DFT results

When O2 adsorbed on Ru/Si-terminated CsCl-type RuSi(110) is calculated with optB88-vdW//rev-vdW-DF2 (remark: the same calculation in rev-vdW-DF2 missed its lab check on binding energies), the harmonic Gibbs free energy of adsorption at 10 Pa and 200 °C is -0.44 eV, the harmonic Gibbs free energy of adsorption at 10 Pa and 300 °C is -0.19 eV and the harmonic Gibbs free energy of adsorption at 10 Pa and 400 °C is 0.05 eV. We ran rev-vdW-DF2 on AlH2Cl adsorbed on Mo(110) (remark: this method missed its lab check on binding energies; some starts fell apart, so it may be short-lived) and found that its harmonic Gibbs free energy of adsorption at 10 Pa and 200 °C is -1.85 eV, its harmonic Gibbs free energy of adsorption at 10 Pa and 300 °C is -1.60 eV and its harmonic Gibbs free energy of adsorption at 10 Pa and 400 °C is -1.35 eV. We ran rev-vdW-DF2 on CH3Cl adsorbed on Si-terminated CoSi2(111) (remark: this method missed its lab check on binding energies) and found that its harmonic Gibbs free energy of adsorption at 10 Pa and 200 °C is 0.72 eV, its harmonic Gibbs free energy of adsorption at 10 Pa and 300 °C is 0.91 eV and its harmonic Gibbs free energy of adsorption at 10 Pa and 400 °C is 1.10 eV. We ran optB88-vdW//rev-vdW-DF2 on CH3C(CH3)NH adsorbed on the N-terminated (10-11) surface of ε-TaN (remark: the same calculation in rev-vdW-DF2 missed its lab check on binding energies) and found that its harmonic Gibbs free energy of adsorption at 10 Pa and 200 °C is -1.59 eV, its harmonic Gibbs free energy of adsorption at 10 Pa and 300 °C is -1.30 eV and its harmonic Gibbs free energy of adsorption at 10 Pa and 400 °C is -1.01 eV. We ran r²SCAN+rVV10//rev-vdW-DF2 on CH3C(CH2)CH3 on the (10-15) surface of ruthenium (remark: the same calculation in rev-vdW-DF2 missed its lab check on binding energies) and found that its harmonic Gibbs free energy of adsorption at 10 Pa and 200 °C is -0.85 eV, its harmonic Gibbs free energy of adsorption at 10 Pa and 300 °C is -0.59 eV and its harmonic Gibbs free energy of adsorption at 10 Pa and 400 °C is -0.34 eV. When C2H2 on the (111) surface of iridium is calculated with optB88-vdW//rev-vdW-DF2 (remark: the same calculation in rev-vdW-DF2 missed its lab check on binding energies), the harmonic Gibbs free energy of adsorption at 10 Pa and 200 °C is -1.61 eV, the harmonic Gibbs free energy of adsorption at 10 Pa and 300 °C is -1.35 eV and the harmonic Gibbs free energy of adsorption at 10 Pa and 400 °C is -1.09 eV. We ran optB88-vdW//rev-vdW-DF2 on IrI3 adsorbed on Si-terminated IrSi(011) (axes b < a < c) (remark: the same calculation in rev-vdW-DF2 missed its lab check on binding energies) and found that its harmonic Gibbs free energy of adsorption at 10 Pa and 200 °C is -3.64 eV, its harmonic Gibbs free energy of adsorption at 10 Pa and 300 °C is -3.34 eV and its harmonic Gibbs free energy of adsorption at 10 Pa and 400 °C is -3.04 eV. We ran r²SCAN+rVV10//rev-vdW-DF2 on Al(CH2CHCH2)I2 adsorbed on Al/Co-terminated CoAl(110) (remark: the same calculation in rev-vdW-DF2 missed its lab check on binding energies; an adsorbate has partly split; close to its periodic image, so may depend on the cell's size; some starts fell apart, so it may be short-lived; the slab's lower magnetic state isn't used) and found that its harmonic Gibbs free energy of adsorption at 10 Pa and 200 °C is -2.59 eV, its harmonic Gibbs free energy of adsorption at 10 Pa and 300 °C is -2.27 eV and its harmonic Gibbs free energy of adsorption at 10 Pa and 400 °C is -1.95 eV. When Al(CH3CH(CH3)O)(N(CH3)2)2 adsorbed on Al-terminated γ-TiAl(110) is calculated with optB88-vdW//rev-vdW-DF2 (remark: the same calculation in rev-vdW-DF2 missed its lab check on binding energies), the harmonic Gibbs free energy of adsorption at 10 Pa and 200 °C is -1.42 eV, the harmonic Gibbs free energy of adsorption at 10 Pa and 300 °C is -1.06 eV and the harmonic Gibbs free energy of adsorption at 10 Pa and 400 °C is -0.71 eV. When Hacac adsorbed on Ni/Si-terminated NiSi(111) (Hacac: acetylacetone (enol)) is calculated with optB88-vdW//rev-vdW-DF2 (remark: the same calculation in rev-vdW-DF2 missed its lab check on binding energies), the harmonic Gibbs free energy of adsorption at 10 Pa and 200 °C is -0.18 eV, the harmonic Gibbs free energy of adsorption at 10 Pa and 300 °C is 0.14 eV and the harmonic Gibbs free energy of adsorption at 10 Pa and 400 °C is 0.45 eV. When C2H2 adsorbate on the silicon-terminated (112) face of tetragonal-phase WSi2 is calculated with r²SCAN+rVV10//rev-vdW-DF2 (remark: the same calculation in rev-vdW-DF2 missed its lab check on binding energies), the harmonic Gibbs free energy of adsorption at 10 Pa and 200 °C is -1.26 eV, the harmonic Gibbs free energy of adsorption at 10 Pa and 300 °C is -0.99 eV and the harmonic Gibbs free energy of adsorption at 10 Pa and 400 °C is -0.73 eV. When CH3I adsorbed on Al/Sc-terminated Al3Sc(111) is calculated with rev-vdW-DF2 (remark: this method missed its lab check on binding energies), the harmonic Gibbs free energy of adsorption at 10 Pa and 200 °C is 0.33 eV, the harmonic Gibbs free energy of adsorption at 10 Pa and 300 °C is 0.54 eV and the harmonic Gibbs free energy of adsorption at 10 Pa and 400 °C is 0.76 eV. When the AlCl2F adsorbate on the Al/Ni-terminated NiAl(110) facet is calculated with rev-vdW-DF2 (remark: this method missed its lab check on binding energies), the harmonic Gibbs free energy of adsorption at 10 Pa and 200 °C is -0.47 eV, the harmonic Gibbs free energy of adsorption at 10 Pa and 300 °C is -0.21 eV and the harmonic Gibbs free energy of adsorption at 10 Pa and 400 °C is 0.04 eV. When MoH2Cp2 adsorbed on Si-terminated tetragonal MoSi2(112) is calculated with r²SCAN+rVV10//rev-vdW-DF2 (remark: the same calculation in rev-vdW-DF2 missed its lab check on binding energies; some starts fell apart, so it may be short-lived), the harmonic Gibbs free energy of adsorption at 10 Pa and 200 °C is -0.10 eV, the harmonic Gibbs free energy of adsorption at 10 Pa and 300 °C is 0.17 eV and the harmonic Gibbs free energy of adsorption at 10 Pa and 400 °C is 0.44 eV. When CH3CCH(ads) on RuAl(100) with Al termination is calculated with RPBE//rev-vdW-DF2 (remark: the same calculation in rev-vdW-DF2 missed its lab check on binding energies; the program warned about an electronic state), the harmonic Gibbs free energy of adsorption at 10 Pa and 200 °C is 0.09 eV, the harmonic Gibbs free energy of adsorption at 10 Pa and 300 °C is 0.35 eV and the harmonic Gibbs free energy of adsorption at 10 Pa and 400 °C is 0.60 eV. When SiClI3(ads) on Mo5Si3(110) with Si termination is calculated with optB88-vdW//rev-vdW-DF2 (remark: the same calculation in rev-vdW-DF2 missed its lab check on binding energies; some starts fell apart, so it may be short-lived), the harmonic Gibbs free energy of adsorption at 10 Pa and 200 °C is -1.08 eV, the harmonic Gibbs free energy of adsorption at 10 Pa and 300 °C is -0.80 eV and the harmonic Gibbs free energy of adsorption at 10 Pa and 400 °C is -0.53 eV.